Calculated properties

When LiScIrP (space group F-43m) is calculated with MACE-MPA-0 (machine-learned potential), the longitudinal speed of sound in a polycrystal is 4.756 km/s, the transverse speed of sound in a polycrystal is 1.645 km/s and the elastic Debye temperature is 229.3 K.
We ran MACE-MPA-0 (machine-learned potential) on InGaAlSb2As (space group Cc) and found that its longitudinal speed of sound in a polycrystal is 4.011 km/s, its transverse speed of sound in a polycrystal is 2.176 km/s and its elastic Debye temperature is 234.2 K.
When TaPtIn (space group F-43m) is calculated with PET-OMat-S (machine-learned potential), the longitudinal speed of sound in a polycrystal is 4.170 km/s, the transverse speed of sound in a polycrystal is 2.052 km/s and the elastic Debye temperature is 250.7 K.
When ZrAgGa (space group F-43m) is calculated with PBEsol, the longitudinal speed of sound in a polycrystal is 4.741 km/s, the transverse speed of sound in a polycrystal is 2.352 km/s and the elastic Debye temperature is 289.9 K.
We ran PBEsol on Co2NiSi3P6 (space group C2) and found that its longitudinal speed of sound in a polycrystal is 6.674 km/s, its transverse speed of sound in a polycrystal is 3.089 km/s and its elastic Debye temperature is 408.2 K.
When Y4S4TeSe (space group C2/m) is calculated with PBEsol, the longitudinal speed of sound in a polycrystal is 4.541 km/s, the transverse speed of sound in a polycrystal is 2.449 km/s and the elastic Debye temperature is 268.2 K.
When Sr2PdIn3 (space group Cm) is calculated with PBEsol, the longitudinal speed of sound in a polycrystal is 3.445 km/s, the transverse speed of sound in a polycrystal is 1.841 km/s and the elastic Debye temperature is 204.8 K.
When BaAg2HfSe2S2 (space group C2) is calculated with r2SCAN, the longitudinal speed of sound in a polycrystal is 2.880 km/s, the transverse speed of sound in a polycrystal is 1.371 km/s and the elastic Debye temperature is 153.3 K.
We ran PBEsol on K4IBrCl2F4 (space group Amm2) and found that its longitudinal speed of sound in a polycrystal is 2.959 km/s, its transverse speed of sound in a polycrystal is 1.200 km/s and its elastic Debye temperature is 141.0 K.
When Mg4SiGeO8 (space group P3m1) is calculated with PBEsol, the longitudinal speed of sound in a polycrystal is 7.549 km/s, the transverse speed of sound in a polycrystal is 4.271 km/s and the elastic Debye temperature is 641.1 K.
When ScTiAu2 (space group P4/mmm) is calculated with PBEsol, the longitudinal speed of sound in a polycrystal is 3.975 km/s, the transverse speed of sound in a polycrystal is 1.754 km/s and the elastic Debye temperature is 225.8 K.
When SrNiMn2 (space group R3m) is calculated with PBEsol (remark: not the ground state), the longitudinal speed of sound in a polycrystal is 4.086 km/s, the transverse speed of sound in a polycrystal is 2.225 km/s and the elastic Debye temperature is 274.6 K.
We ran PBEsol on Y3ScPt4Sb4 (space group P-43m) and found that its longitudinal speed of sound in a polycrystal is 4.397 km/s, its transverse speed of sound in a polycrystal is 2.379 km/s and its elastic Debye temperature is 279.4 K.
When ZrRhAs (space group F-43m) is calculated with PET-OMAD-S+D3(BJ) (machine-learned potential), the longitudinal speed of sound in a polycrystal is 5.654 km/s, the transverse speed of sound in a polycrystal is 2.779 km/s and the elastic Debye temperature is 355.7 K.
When Mg2Hg2Te3Se (space group Cm) is calculated with PBEsol, the longitudinal speed of sound in a polycrystal is 3.137 km/s, the transverse speed of sound in a polycrystal is 1.495 km/s and the elastic Debye temperature is 157.6 K.
When Mg3CdTe2S2 (space group Cmm2) is calculated with LDA, the longitudinal speed of sound in a polycrystal is 4.240 km/s, the transverse speed of sound in a polycrystal is 1.968 km/s and the elastic Debye temperature is 219.7 K.